ZrTiVN3 (space group P3m1, no. 156)
functional: GGA-PBE
lattice constant a: 3.073 Å
lattice constant c: 7.442 Å
density: 6.332 g/cm³
mean distance to the nearest neighbour: 2.143 Å